compound, case, method, remark, charge-state transition level (-1/-2) referenced to the VBM [eV], charge-state transition level (-1/-2) under the CBM [eV]
rutile (TiO2), "iridium on the titanium site, spin-polarized, total moment 0 μB at charge state -1 and 1 μB at charge state -2", DD-r2SCAN, depends on the cell's size, 3.09, 0.38